Simulation summary

rubidium cobalt hydride Rb3CoH6 [Fm-3m, No. 225]
functional: DFT (PBEsol)
volume per atom: 14.9 Å³/atom

Cr2NiAu [P4/mmm], +1.2% uniaxial strain along [110]
functional: DFT (PBEsol)
net magnetic moment μ: 0.00 Bohr magnetons per atom

silver(I) oxide [Pnma, No. 62]
functional: DFT (PBEsol)
calculated VBM–CBM gap: 0.00 eV
experiment: Ag2O (Pn-3m): band gap = 1.2 eV (approximate value)

CrPtAl [P63/mmc]
functional: AM05+SOC
remark: not the ground state
net magnetic moment μ: 1.08 Bohr magnetons per atom